First-principles data

Within DFT-PBEsol, indium vanadate (#88) (in the unit cell of ScVO4) (remark: doubtful) is found to have a hole mass (harmonic mean over directions) of 1.627 m_e.
the Nb-V compound Nb3V (#63) (-3% uniaxial deformation along [001]) was studied in DFT-r2SCAN, where its lattice constant a equals 9.137 Å, its lattice constant b equals 9.305 Å, its lattice constant c equals 3.151 Å, its density equals 8.172 g/cm³, its mean distance to the nearest neighbour equals 2.745 Å and its longest distance from V to its first shell of neighbours equals 3.353 Å.
Within DFT-PBEsol, Ir4CoAl5 (P4/mmm) is found to have a volume of 13.0 Å³ per atom.
PdNiSi (P4/nmm) was studied in DFT-HSE06 (remark: without LO-TO splitting), where its highest zone-center phonon equals 439 cm⁻¹.
Within DFT (LDA), RhRu5 (Cmmm) is found to have a density of states within about 0.2 eV of the Fermi level of 1.051 states/eV per atom.
ordered InAs0.2Sb0.8 (#82) was studied in LAK, where its calculated band gap equals 0.00 eV.
Ba5As2OSe (P4/mmm) was studied in RS-DDH, where its calculated smallest direct gap equals 1.204 eV.
Au2CuIn4 (R-3m) (on the lattice of Au2CuSn4) was studied in HISS, where its density of states within about 0.2 eV of the Fermi level equals 0.333 states/eV per atom.
Within DFT-r2SCAN, the samarium cobalt silicide SmCoSi (#129) is found to have a magnetic moment of 2.03 μB per atom.
Experiment gives Kr (solid, Fm-3m) at ambient pressure a band gap of 11.7 eV (from Wannier series limit, n=2 and 3 lines, optical exciton series). Within TASK, krypton (#229) (at a pressure of 2 GPa) is found to have a calculated smallest direct gap of 11.39 eV.
IrNi6Ag (P4/mmm) was studied in SevenNet-0 (machine-learned potential), where its elastic constant C44 equals 93.50 GPa, its Poisson's ratio (Hill average) equals 0.356, its longitudinal speed of sound in a polycrystal equals 4.939 km/s, its transverse speed of sound in a polycrystal equals 2.336 km/s and its elastic Debye temperature equals 340.6 K.
bismuth antimonate (#36) was studied in WC, where its calculated band gap equals 2.30 eV.
Within WC, the Cr-Pt-In compound CrPt2In (#123) ((001) in-plane biaxial strain of +2.4%, no out-of-plane cell relaxation) is found to have a calculated band gap of 0.00 eV.
ordered PtS0.2Se0.8Te (#156) was studied in DFT-HSE06, where its density of states within about 0.4 eV of the Fermi level equals 0.271 states/eV per atom.
Within DFT-PBEsol, the Ba-Zn-Tl compound Ba2Zn7Tl (#115) is found to have a density of states within about 0.2 eV of the Fermi level of 0.683 states/eV per atom.
the Ag-Au-Bi compound AgAuBi8 (#21) was studied in DFT-r2SCAN, where its refractive index at 589 nm equals 2.635, its refractive index at 193 nm equals 0.796 and its extinction coefficient at 193 nm equals 1.901.